compound & symmetry & system & theory & closest Zn···Zn contact [Å] & shortest Zn–Cu distance [Å] & closest Cu···Cu contact [Å] \\
\hline
Cu & Fm-3m & randomly placed Zn atoms on Cu sites, 25.0 per 100 lattice sites & PBEsol & 2.54 & 2.48 & 2.49 \\